PBEsol run on TaNbAsP (Imm2) finished: density of states within about 0.2 eV of the Fermi level = 0.152 states/eV per atom, mean Fermi velocity = 3.376 10⁵ m/s
LDA run on B1 Ga2 In1 P4 (P3m1) (remark: doubtful) finished: density of states within about 0.2 eV of the Fermi level = 0.043 states/eV per atom
LDA run on C1 Hf1 N1 Ta1 (P3m1), lattice fixed to that of TaNbCN finished: density of states within about 0.2 eV of the Fermi level = 0.620 states/eV per atom, mean Fermi velocity = 3.378 10⁵ m/s
revPBE run on Ag1 Au1 Cu2 (P3m1), -1.2% (10-10) biaxial strain finished: density of states within about 0.2 eV of the Fermi level = 0.303 states/eV per atom, mean Fermi velocity = 11.12 10⁵ m/s, mean in-plane stress, positive in tension = -1.714 GPa
optB88-vdW run on Co4HfZrSi4 (C2/m), -1% biaxial strain in the (100) plane finished: density of states within about 0.2 eV of the Fermi level = 0.466 states/eV per atom
r2SCAN run on Zr5Al2C3 (R-3m), +1% biaxial strain in the (0001) plane finished: density of states within about 0.2 eV of the Fermi level = 0.247 states/eV per atom
PBEsol run on MgPt (P213) finished: density of states within about 0.2 eV of the Fermi level = 0.403 states/eV per atom
LDA run on Co1 Mn1 Pd1 (P3m1) finished: density of states within about 0.2 eV of the Fermi level = 1.654 states/eV per atom, mean Fermi velocity = 2.018 10⁵ m/s, spin polarisation near the Fermi level = -35.70 %, largest spin moment on one atom = 3.130 μB
LDA run on As2 Cl2 Ta1 W1 (P-6m2), at p = 8 GPa finished: density of states within about 0.2 eV of the Fermi level = 0.481 states/eV per atom
PBEsol run on CaBe2Ge2-type SrPt2As2, -1.5% uniaxial strain parallel to [100] (remark: doubtful: the k-mesh, or the interpolation on it, may be too coarse) finished: density of states within about 0.2 eV of the Fermi level = 0.615 states/eV per atom
PBEsol run on C1 Ca1 Na4 S1 (P-6m2), [11-20]–[0001] shear strain: +4.5% (remark: doubtful) finished: density of states within about 0.2 eV of the Fermi level = 0.126 states/eV per atom
PBEsol run on PdCo2Ni (P21/m) finished: density of states within about 0.2 eV of the Fermi level = 0.972 states/eV per atom, spin polarisation near the Fermi level = -68.20 %, largest spin moment on one atom = 1.746 μB
PBEsol run on CoCu2 (Fm-3m) finished: density of states within about 0.2 eV of the Fermi level = 1.751 states/eV per atom, mean Fermi velocity = 1.536 10⁵ m/s, spin polarisation near the Fermi level = -77.77 %, largest spin moment on one atom = 1.461 μB, resistivity times mean free path, ρλ (mean over directions) = 6.702 10⁻¹⁶ Ω m²
LDA run on rock-salt TiN, +0.8% (111) biaxial strain finished: density of states within about 0.2 eV of the Fermi level = 0.412 states/eV per atom, mean Fermi velocity = 7.145 10⁵ m/s
PBE+D3(BJ) run on Al1 As1 Cu1 I1, freestanding sheet, +4.8% in-plane biaxial strain finished: density of states within about 0.2 eV of the Fermi level = 0.531 states/eV per atom, mean in-plane stress, positive in tension = 0.903 N/m
PBEsol run on FePdPtNi (Pmmm), on the lattice of FeCoPtNi finished: density of states within about 0.2 eV of the Fermi level = 0.883 states/eV per atom, mean Fermi velocity = 3.159 10⁵ m/s, spin polarisation near the Fermi level = -56.02 %, largest spin moment on one atom = 2.964 μB